Computed values

r²SCAN run on ScAlO3 (space group R3c), (11-20) surface, 5.1 Å film finished: surface energy = 1.61 J/m²
PBE+D3(BJ) run on MgCdSe2 (space group I-42d), (110) surface, 10.6 Å film (remark: doubtful: it includes the strain energy of another functional's geometry) finished: surface energy = 0.60 J/m²
MACE-MPA-0 (machine-learned potential) run on (112̄0) LiNbO3-type lithium tantalate surface, film 5.1 angstroms in thickness finished: surface energy = 0.95 J/m²
GGA-PBE run on (110) PtSnSe₄ surface (space group Imma, No. 74), film 10.9 angstroms in thickness finished: surface energy = 0.38 J/m²